Computed values

We ran ωB97M-V//ωB97X-D3(BJ) on the gas-phase dissociation Mo(cod)⁻ → Mo⁻ + cod (cod: 1,5-cyclooctadiene) (remark: not checked against measurements; far from the other functionals; a ground state's spin is unsure; spin-contaminated) and found that its dissociation energy at 0 K is 1.44 eV. When the gas-phase dissociation MoF5(SH)⁻ → MoF5 + SH⁻ is calculated with ωB97M-V//ωB97X-D3(BJ) (remark: not checked against measurements; far from the other functionals), the dissociation energy at 0 K is 3.07 eV. We ran ωB97M-V//ωB97X-D3(BJ) on the gas-phase H-loss channel [WH2F]⁺ → [WHF]⁺ + H (remark: not checked against measurements) and found that its dissociation energy at 0 K is 2.83 eV. We ran ωB97M-V//ωB97X-D3(BJ) on the gas-phase dissociation GaMe2(nBu)⁺ → GaMe2⁺ + nBu (remark: not checked against measurements) and found that its dissociation energy at 0 K is 0.99 eV. When the breakup of the free negative ion InHBr⁻ into InBr and H⁻ fragments is calculated with ωB97M-V//ωB97X-D3(BJ) (remark: not checked against measurements), the dissociation energy at 0 K is 2.33 eV. We ran ωB97M-V//ωB97X-D3(BJ) on the gas-phase dissociation TaCl3⁻ → TaCl2⁻ + Cl (remark: not checked against measurements; a ground state's spin is unsure) and found that its dissociation energy at 0 K is 4.53 eV. When the breakup of the free negative ion RuH2Cl2⁻ into RuH2Cl and Cl⁻ fragments is calculated with ωB97M-V//ωB97X-D3(BJ) (remark: not checked against measurements; a species has a lower, rearranged form), the dissociation energy at 0 K is 2.85 eV. When the gas-phase dissociation B(CH2SiMe3)Cl2⁻ → BCl2 + CH2SiMe3⁻ is calculated with ωB97M-V//ωB97X-D3(BJ) (remark: not checked against measurements; the ion is at best metastable), the dissociation energy at 0 K is 3.79 eV. When gas-phase OH elimination from Ga(OH)3⁻ yielding Ga(OH)2⁻ is calculated with ωB97M-V//ωB97X-D3(BJ) (remark: not checked against measurements), the dissociation energy at 0 K is 2.76 eV. We ran ωB97M-V//ωB97X-D3(BJ) on the gas-phase dissociation AlMe2(OSiMe3)⁻ → AlMe(OSiMe3) + CH3⁻ (remark: not checked against measurements; the ion is at best metastable) and found that its dissociation energy at 0 K is 3.48 eV. We ran ωB97M-V//ωB97X-D3(BJ) on the gas-phase dissociation SiF3(OEt)⁺ → SiF3 + OEt⁺ (rearranged) (remark: not checked against measurements) and found that its dissociation energy at 0 K is 0.91 eV. When the gas-phase dissociation Ru(CO)4(NCMe)⁺ → Ru(CO)3(NCMe)⁺ + CO (NCMe: acetonitrile) is calculated with ωB97M-V//ωB97X-D3(BJ) (remark: not checked against measurements; far from the other functionals), the dissociation energy at 0 K is 0.90 eV. We ran ωB97M-V//ωB97X-D3(BJ) on the gas-phase dissociation WOCl4(SMe2)⁻ → WCl4(SMe2) + O⁻ (remark: not checked against measurements; far from the other functionals) and found that its dissociation energy at 0 K is 7.53 eV. When gas-phase NH3 elimination from Ru(CO)2(NH3)⁻ yielding Ru(CO)2⁻ is calculated with ωB97M-V//ωB97X-D3(BJ) (remark: not checked against measurements), the dissociation energy at 0 K is 0.65 eV. When the gas-phase dissociation GaF3(PMe3)⁻ (in loosely held pieces) → GaF2(PMe3) + F⁻ is calculated with ωB97M-V//ωB97X-D3(BJ) (remark: not checked against measurements), the dissociation energy at 0 K is 2.84 eV. When SeH(NH2)⁺ → H⁺ + Se(NH2) in the gas phase is calculated with ωB97M-V//ωB97X-D3(BJ) (remark: not checked against measurements), the dissociation energy at 0 K is 7.84 eV.